DFT results

Within GGA-PBEsol, BaCd$_2$O$_3$ (space group No. 71) is found to have an elastic Debye temperature θ$_D$ of 300.2 K.
Within HISS, AgInSn2 (space group P4/mmm) is found to have an elastic Debye temperature θ$_D$ of 127.0 K.
ZrAuCuZn (space group F-43m) was studied in GGA-PBEsol, where its elastic Debye temperature θ$_D$ equals 206.7 K.
Within PET-MAD-S 1.6 (machine-learned potential), Ga$_3$BNAs$_3$ (space group No. 38) is found to have an elastic Debye temperature θ$_D$ of 426.5 K.
Within GGA-PBEsol, VWCN (space group No. 156) is found to have an elastic Debye temperature θ$_D$ of 755.2 K.
Within GGA-PBEsol, Sr$_2$Bi$_2$O$_2$Te$_3$ (space group No. 12) is found to have an elastic Debye temperature θ$_D$ of 183.1 K.
V$_2$In (space group No. 139) was studied in HSE06, where its elastic Debye temperature θ$_D$ equals 469.4 K.
CaHgCl$_2$ (space group No. 166) was studied in GGA-PBEsol, where its elastic Debye temperature θ$_D$ equals 110.6 K.
BaZnSi (space group No. 187) was studied in HSE06, where its elastic Debye temperature θ$_D$ equals 294.4 K.
In3Al3P5As (space group Cm) was studied in PET-OMat-S (machine-learned potential), where its elastic Debye temperature θ$_D$ equals 357.1 K.
IrB$_2$ (iridium diboride) (space group No. 59) was studied in GGA-PBEsol, where its elastic Debye temperature θ$_D$ equals 458.8 K.
GeSiO4 (space group C2221) was studied in PET-OMAD-S (machine-learned potential), where its elastic Debye temperature θ$_D$ equals 398.2 K.
AsSAt (space group No. 11) was studied in GGA-PBEsol, where its elastic Debye temperature θ$_D$ equals 114.4 K.
In$_5$P$_3$AsSb (space group No. 8) was studied in PET-MAD-S 1.6 (machine-learned potential), where its elastic Debye temperature θ$_D$ equals 251.6 K.
Within GGA-PBEsol, TiWMoIr (space group No. 216) is found to have an elastic Debye temperature θ$_D$ of 392.9 K.
Within SevenNet-0 (machine-learned potential), TiVGe (space group No. 189) is found to have an elastic Debye temperature θ$_D$ of 344.8 K.
Cu$_2$Si (space group No. 63) was studied in PET-MAD-S 1.6 (machine-learned potential), where its elastic Debye temperature θ$_D$ equals 304.7 K.
Within MACE-MPA-0 (machine-learned potential), SrCO$_3$ (strontium carbonate) (space group No. 11) is found to have an elastic Debye temperature θ$_D$ of 362.8 K.
Within GGA-PBEsol, Rb$_2$AuBi (space group No. 63) is found to have an elastic Debye temperature θ$_D$ of 95.41 K.
Within GGA-PBEsol, Pd10ZnIn (space group C2/m) is found to have an elastic Debye temperature θ$_D$ of 298.3 K.
Within GGA-PBEsol, Cs2Pd3Se4 (space group Fmmm) is found to have an elastic Debye temperature θ$_D$ of 134.9 K.
Within GGA-PBEsol, Mg$_2$SnSiAs$_4$ (space group No. 82) is found to have an elastic Debye temperature θ$_D$ of 276.6 K.
Within PET-OMat-S (machine-learned potential), TiAg$_2$ (space group No. 191) is found to have an elastic Debye temperature θ$_D$ of 264.9 K.
AgSbS (space group Pmn21) was studied in r²SCAN, where its elastic Debye temperature θ$_D$ equals 180.6 K.
Within HSE06, NaS$_2$F$_2$ (space group No. 12) is found to have an elastic Debye temperature θ$_D$ of 311.3 K.
Within HSE06, Ta$_2$MoRh (space group No. 123) is found to have an elastic Debye temperature θ$_D$ of 329.9 K.
Ta$_5$Al (space group No. 65) was studied in GGA-PBEsol, where its elastic Debye temperature θ$_D$ equals 266.4 K.
Within GGA-PBEsol, RaMg$_2$TeS$_2$ (space group No. 71) is found to have an elastic Debye temperature θ$_D$ of 241.8 K.
Ga$_3$BN$_2$P$_2$ (space group No. 115) was studied in GGA-PBEsol, where its elastic Debye temperature θ$_D$ equals 607.4 K.
Within GGA-PBEsol, Pt2Pd2Cd (space group Immm) is found to have an elastic Debye temperature θ$_D$ of 269.6 K.
WRhO$_4$ (space group No. 65) was studied in PET-OMat-S (machine-learned potential) (remark: doubtful: it relaxed to a cell whose proportions differ from the given one's by over 8%), where its elastic Debye temperature θ$_D$ equals 486.3 K.
Within GGA-PBEsol, Mg2CdZn2O5 (space group R3m) is found to have an elastic Debye temperature θ$_D$ of 388.4 K.